First-principles data

| formula | system | method | remark | change in the vacuum level from the unmodified surface, with potentials aligned deep in the slab [eV] |
|---|---|---|---|---|
| hydroxylated anatase TiO2(001), with 4.7 terminal OH per nm², after replacing 1.6 OH per nm² by F | 1.28 nm² cell | r2SCAN+rVV10 | a rebuilt layer, which a real surface needn't reach | 0.38 |
| rearranged F-containing amorphous Al2O3 after adsorption of 3.6 HF/nm² | 1.11 nm² surface cell | r2SCAN+rVV10 | a rebuilt layer, which a real surface needn't reach; one patch of a glass that a learned potential made | -0.13 |
| initially bare monoclinic HfO2 (-111) surface after exchanging 0.8 O nm⁻² for 2 Br apiece | 1.31 nm² surface cell | r2SCAN+rVV10 | - | 0.41 |
| (2×1)-reconstructed Si(100) with one H on every dimer atom after H→Cl exchange of 0.8 per nm² | 1.18 nm² surface cell | rev-vdW-DF2//r2SCAN+rVV10 | r2SCAN+rVV10 missed its lab check on level shifts | 0.20 |
| otherwise clean (10-10) surface of wurtzite ZnO at an adsorbed hydrogen coverage of 11.9 atoms nm⁻² | 1.34 nm² surface cell | r2SCAN+rVV10 | - | 0.71 |
| a rearranged form of amorphous Si3N4 with NH2 and NH, after replacing 2.6 NH2 per nm² by Br | 1.16 nm² cell | RPBE//r2SCAN+rVV10 | one patch of a glass that a learned potential made | 0.91 |
| initially bare α-quartz SiO2(0001), closed by siloxane bridges, after adsorbing 0.7 HF per nm² | 1.44 nm² cell | rev-vdW-DF2//r2SCAN+rVV10 | a rebuilt layer, which a real surface needn't reach | -0.03 |
| initially bare Ge(100), with buckled dimers (p(2×2)), after adsorbing 0.8 HF per nm² | 1.28 nm² cell | rev-vdW-DF2//r2SCAN+rVV10 | r2SCAN+rVV10 missed its lab check on level shifts | 0.30 |
| initially bare bixbyite In2O3(111) surface at an adsorbed HBr coverage of 3.4 nm⁻² | 1.78 nm² surface cell | HSE06//r2SCAN+rVV10 | - | 0.96 |